## Pb1 Pu1 Rb2 Se4 (space group P2/m)
r2SCAN+rVV10 shifted to the HSE06 gap results
refractive index at long wavelengths: 2.69
electronic permittivity: 7.22
refractive index at 589 nm: 2.52
birefringence at long wavelengths: 0.505
birefringence at 589 nm: 0.163
onset of direct absorption at 1 per μm: 1.08 eV

## Mn1 Si1 Zr1 (space group P-62m)
r2SCAN meta-GGA results
permittivity at 633 nm (ε1): 3.2
permittivity at 633 nm (ε2): 24

## TaPd5Au2 (space group I4/mmm)
r2SCAN meta-GGA results
mean Bader charge (Ta): 1.66 e
mean Bader charge (Pd): -0.27 e
mean Bader charge (Au): -0.15 e

## La6 S3 Sb2 Si1 (space group C2/m)
r2SCAN+rVV10 results
band centre from the Fermi level (filled shells, Sb 5s): -9.03 eV
electrons per atom (filled shells, Sb 5p): 3.6
band centre from the Fermi level (filled shells, Sb 5p): -2.19 eV
electrons per atom (filled shells, S 3p): 4.6
band centre from the Fermi level (filled shells, S 3p): -4.27 eV

## Cl6 Na2 Rb1 Y1 (space group R3)
r2SCAN+rVV10 results
electron mass (in the ab plane): 14 m_e
electron mass (along c): 7.7 m_e

## In2 Ta1 Ti3 (space group P-3m1)
r2SCAN meta-GGA results
plasma frequency: 2.24 eV
rms Fermi velocity: 2.20 ×10⁵ m/s
resistivity times mean free path: 22.5 ×10⁻¹⁶ Ω m²
lowest plasma frequency: 1.95 eV
highest plasma frequency: 2.37 eV
resistivity times mean free path along best axis: 20.3 ×10⁻¹⁶ Ω m²

## Ce3 Mn1 Rb4 S8 (space group R-3m)
r2SCAN+rVV10 results
nearest neighbours (Mn–S): 2.74 Å
nearest neighbours (Ce–S): 2.81 Å
nearest neighbours (Rb–S): 3.29 Å

## Na2Fe3Cl8 (space group R-3)
r2SCAN+U results
volume: 23.2 Å³/atom

## As2 Sc5 Se2 (space group Cmce)
r2SCAN meta-GGA results
elastic constant (C44): 53.3 GPa
elastic constant (C55): 44.8 GPa
elastic constant (C66): 19.4 GPa

## La1 Ni1 Pd1 Sb1 Sn1 (space group P4/nmm)
r2SCAN meta-GGA results
permittivity at 633 nm (ε1): -1.9
permittivity at 633 nm (ε2): 13

## Ge1 P7 (space group P21/c)
r2SCAN meta-GGA results
field gradient Vzz (Ge): -10.4 ×10²¹ V/m²
field gradient's asymmetry (Ge): 0.36
quadrupole coupling size (Ge): 49.1 MHz
highest NQR line (Ge): 8.09 MHz

## Fr1 Ho5 S8 (space group C2/m)
r2SCAN+rVV10 results
electron mass (along b): 0.27 m_e
electron mass (at 30° from the normal to the ab plane): 1.2 m_e
electron mass (at 7° from [10−1]): 2.2 m_e

## N8 Sc3 Ta3 Ti1 (space group R-3m)
r2SCAN meta-GGA results
resistivity times mean free path along worst axis: 21.2 ×10⁻¹⁶ Ω m²

## Fe1 Pt6 V1 (space group P4/mmm)
r2SCAN meta-GGA results
mean Bader charge (V): 1.43 e
mean Bader charge (Fe): 1.03 e
mean Bader charge (Pt): -0.41 e

## Cs2Mg(SCN)4·2H2O (space group C2/c)
r2SCAN+rVV10 results
quadrupole coupling size (Mg): 4.27 MHz
highest NQR line (Mg): 1.20 MHz
field gradient Vzz (O): -15.2 ×10²¹ V/m²
field gradient's asymmetry (O): 0.77
quadrupole coupling size (O): 9.40 MHz
highest NQR line (O): 2.58 MHz

## Au1 Ga3 La2 Pt4 (space group P-4m2)
r2SCAN meta-GGA results
nearest neighbours (Pt–Ga): 2.48 Å
nearest neighbours (Pt–Au): 2.75 Å
nearest neighbours (La–Pt): 3.11 Å

## Nb1 Pd1 Pt1 Rh1 (space group I-4m2)
r2SCAN meta-GGA results
plasma frequency: 4.70 eV
rms Fermi velocity: 4.16 ×10⁵ m/s
resistivity times mean free path: 11.4 ×10⁻¹⁶ Ω m²
lowest plasma frequency: 4.64 eV
highest plasma frequency: 4.81 eV
resistivity times mean free path along best axis: 10.1 ×10⁻¹⁶ Ω m²

## N2 Ra2 Zn1 (space group I4/mmm)
r2SCAN with spin–orbit coupling results
valence spin splitting: 0.00 meV
valence spin splitting coefficient α: 0.00 eV Å
conduction spin splitting: 0.00 meV
conduction spin splitting coefficient α: 0.00 eV Å

## Al1 Ba2 Ga3 Pt4 (space group P-4m2)
r2SCAN meta-GGA results
reflectance (450 nm): 49 %
reflectance (550 nm): 58 %
reflectance (633 nm): 66 %
reflectance (650 nm): 65 %

## Ba1 Cr1 O4 Y1 (space group Pnma)
r2SCAN+U shifted to the HSE06 gap results
onset of direct absorption at 1 per μm: 3.20 eV
calculated onset above band gap: 0.08 eV
onset of direct absorption at 10 per μm: 4.97 eV
direct absorption at 589 nm: 0.00 per μm
efficiency of an ideal solar cell 0.5 μm thick by direct absorption: 2.3 %

## Ba6 Ir1 Pd2 (space group Pnnm)
r2SCAN meta-GGA results
electrons per atom (filled shells, Ba 5p): 6.0
band centre from the Fermi level (filled shells, Ba 5p): -13.97 eV
electrons per atom (filled shells, Ir 5d): 8.9
band centre from the Fermi level (filled shells, Ir 5d): -1.73 eV
electrons per atom (filled shells, Pd 4d): 9.7
band centre from the Fermi level (filled shells, Pd 4d): -2.63 eV

## Hg1 Li1 O5 Pu1 (space group C2/c)
r2SCAN meta-GGA results
electron density of states mass: 7.6 m_e
effective density of conduction states at 300 K: 5.3e+20 per cm³
distance to the next conduction band of its spin: 0.12 eV
hole mass: 3.5 m_e
hole density of states mass: 5.9 m_e
effective density of valence states at 300 K: 3.6e+20 per cm³

## Ba1 Pt2 Sc2 (space group I4/mmm)
r2SCAN meta-GGA results
calculated band gap with spin-orbit coupling: 0.00 eV

## Pt4B (space group Ccce)
r2SCAN meta-GGA results
absorption of a small sphere in water (400 to 700 nm): 21 μm²/μm³
absorption of a small sphere in water (700 to 1350 nm): 4.5 μm²/μm³